DFT results

rev-vdW-DF2 run on bare rutile SnO2(110), ordered monolayer of the thiol C7H8S (R-SH → RS* + H*, R = benzyl, H* on a surface anion), 2.33 molecules per nm², 1 per cell (remark: sensitive to the slab's thickness) finished: mean count of surface attachment bonds = 1 per molecule, adsorbate sulfur to surface tin bond length = 2.50 Å
rev-vdW-DF2 run on pristine m-HfO₂(001), ordered monolayer of the carboxylic acid C7HF5O2 (R-COOH → RCOO* + H*, R = pentafluorophenyl, H* on a surface anion), 2.53 molecules per square nanometre, with 2 in the computational cell (remark: includes a rearrangement of the surface) finished: mean count of surface attachment bonds = 2 per molecule, mean molecule–substrate oxygen–hafnium bond distance = 2.18 Å